crystal & symmetry & system & method & remark & defect formation energy [eV] \\
\hline
Pt2CuAl6 & P-3m1 & neutral Cu interstitial, 36-atom cell, from the pure elements & LAK & doubtful: it includes the strain energy of another functional's geometry & -0.3 \\